Calculations on the single-layer Shockley stacking fault, (3,1) in Zhdanov's notation, in the (0001) plane of SiC [P63mc] (polytype 4H, Zhdanov numbers along the outward normal of the Si face, compressed by 3% along the plane normal, with the work term for that constant stress, one fault per 49 Å) with HSE06 on r2SCAN geometries (remark: not checked against measurements; a shift away from the gap comes only from the repetition) yield a calculated band gap reduction of 0.282 eV, a VBM shift relative to the perfect crystal of -0.008 eV and an E_CBM − E_CBM(perfect crystal) of -0.290 eV.